Computed values

With DFT-HSE06, we obtain for the Hg_Ga defect in beta-Ga2O3 (space group C2/m, #12) (charge +1, spin 1, on the Ga site with 6 O at a mean 2.00 Å, about Cs symmetry, nucleus: Ga with 6 O at 1.92 to 2.08 Å, 3.14 Å from the atom with the most spin, mean of 2 alike) (remark: the isotropic part lacks core polarization) a smallest-magnitude principal value of the ⁶⁹Ga hyperfine tensor of -24.4 MHz, a middle principal value of A(⁶⁹Ga) by magnitude of -25.1 MHz and a largest-magnitude principal value of the ⁶⁹Ga hyperfine tensor of -25.4 MHz.
With DFT-HSE06, we obtain for a Li_Ga-Mn_Ga pair in wurtzite GaN (charge -2, spin 2, about Cs symmetry, nucleus: Ga with 4 N at 1.89 to 1.96 Å, 3.15 Å from the atom with the most spin, mean of 2 alike) (remark: the isotropic part lacks core polarization) a smallest-magnitude principal value of the ⁶⁹Ga hyperfine tensor of 31.2 MHz, a middle principal value of A(⁶⁹Ga) by magnitude of 32.2 MHz and a largest-magnitude principal value of the ⁶⁹Ga hyperfine tensor of 36.9 MHz.